Relaxed structures from a DFT study of a free-standing 3.08 nm thick (001) film of Pt2Si (I4/mmm); 21 atomic layers, both faces Si-terminated

They can include metastable forms, forms that only their symmetry keeps from distorting, and reference structures, such as a clean host or a free molecule. Many lattices were held, and may come from another functional.

A film (20 Pt and 11 Si atoms), relaxed in PBEsol:
31
Lattice="3.9467 0 0 0 3.9467 0 0 0 44.8" pbc="T T F"
Si 0 0 7.595
Pt 1.973 0 9.002
Pt 0 1.973 9.002
Si 1.973 1.973 10.503
Pt 1.973 0 12.009
Pt 0 1.973 12.009
Si 0 0 13.492
Pt 1.973 0 14.984
Pt 0 1.973 14.984
Si 1.973 1.973 16.46
Pt 1.973 0 17.947
Pt 0 1.973 17.947
Si 0 0 19.431
Pt 1.973 0 20.913
Pt 0 1.973 20.913
Si 1.973 1.973 22.4
Pt 1.973 0 23.887
Pt 0 1.973 23.887
Si 0 0 25.369
Pt 1.973 0 26.853
Pt 0 1.973 26.853
Si 1.973 1.973 28.34
Pt 1.973 0 29.816
Pt 0 1.973 29.816
Si 0 0 31.308
Pt 1.973 0 32.791
Pt 0 1.973 32.791
Si 1.973 1.973 34.297
Pt 1.973 0 35.798
Pt 0 1.973 35.798
Si 0 0 37.205

A film (20 Pt and 11 Si atoms), relaxed in r2SCAN:
31
Lattice="3.9467 0 0 0 3.9467 0 0 0 44.8" pbc="T T F"
Si 0 0 7.549
Pt 1.973 0 8.948
Pt 0 1.973 8.948
Si 1.973 1.973 10.463
Pt 1.973 0 11.973
Pt 0 1.973 11.973
Si 0 0 13.462
Pt 1.973 0 14.961
Pt 0 1.973 14.961
Si 1.973 1.973 16.446
Pt 1.973 0 17.937
Pt 0 1.973 17.937
Si 0 0 19.423
Pt 1.973 0 20.911
Pt 0 1.973 20.911
Si 1.973 1.973 22.4
Pt 1.973 0 23.889
Pt 0 1.973 23.889
Si 0 0 25.377
Pt 1.973 0 26.863
Pt 0 1.973 26.863
Si 1.973 1.973 28.354
Pt 1.973 0 29.839
Pt 0 1.973 29.839
Si 0 0 31.338
Pt 1.973 0 32.827
Pt 0 1.973 32.827
Si 1.973 1.973 34.337
Pt 1.973 0 35.852
Pt 0 1.973 35.852
Si 0 0 37.251
